Computed values

| crystal | symmetry | system | theory | work function φ [eV] |
|---|---|---|---|---|
| Zr5Pb3Sb | P63/mcm | (0001) surface, ending in Zr3Pb3 over Zr2Sb | DFT (r2SCAN) | 3.9 |
| LaPt₂Sn₂ | No. 11 | (001) surface, terminated by a half-occupied layer of La over Pt | DFT (r2SCAN) | 2.5 |